(101) surface of α-cristobalite SiO2 with 4.9 Q³ silanols/nm², band of the Si-O stretch of OH bonded to Si (mixed with the bend of OH bonded to Si; motion of the slab's own bonds; the lower in wavenumber of 2 such; 2 modes per cell) at the reacting site after the step Hf-O-H* + HfCl4 → Hf-O-HfCl3* + HCl (earlier: HfCl4 binds at O-H and loses Cl as HCl, then H2O replaces the grafted group's Cl with OH, releasing HCl (three times)), cell covering 1.6 square nanometres / rev-vdW-DF2 (remark: not checked against measurements; the product may have lower forms) / infrared intensity (per cell, field normal to the surface): 17 km/mol